Computed values

DFT-r2SCAN gives Co3Si5P (P-3m1) (species: O2, start: crystal) (remark: the crystal is unstable) an energy release (−ΔE) on reactive uptake of O2 of 8.98 eV per molecule. DFT-r2SCAN gives T2-Ta5SiB2 (I4/mcm) (species: O2) an energy release (−ΔE) on reactive uptake of O2 of 8.31 eV per molecule and an O2 mass uptake (step 1) of 5.6 %.